DFT results

compound; space group; case; theory; result; lab value
AgCd2AlO4; I-42m; Bi-for-Cd substitution, 1 in 8; SevenNet-0 (machine-learned potential); substitutional energy 0.23 eV; -
RuAsSe(010) surface; P2_1/c; 9.1 Å film; HSE06; electron affinity (EA) 4.48 eV; -
SiC2N4; Pn-3m; Be-for-Si substitution, 1 in 8; HSE06; "calculated maximum gap around the Fermi energy 4.409 eV; total magnetization of the cell 2 Bohr magnetons; maximum site-projected spin moment 0.120 Bohr magnetons"; -
WSSe; -; sheet; TASK; electron affinity (EA) 3.62 eV; -
Cu3Sn; I4/mmm; -; PET-MAD-S 1.6 (machine-learned potential); E_f 0.07 eV per atom; Cu3Sn (ε): formation enthalpy -30 kJ/mol
CaTaNO2; I4/mcm; (100) surface, 5.4 Å film; HSEsol; calculated band gap E_g 3.64 eV; bulk CaTaNO2 (perovskite, Pnma): optical gap 2.4 eV (powder, from absorption onset wavelength, diffuse reflectance)
Pd3Ag2Sn(001) surface; P2/m; 6.9 Å film; PBEsol; density of electronic states g(E) within roughly 0.2 eV on either side of the Fermi level 0.317 states/eV per atom; -
Ba8Sb5Te; I-4; neutral Ba-site vacancy (site 2 of 2), 28-atom cell, from the pure elements; SevenNet-0 (machine-learned potential); defect formation energy 2.38 eV; -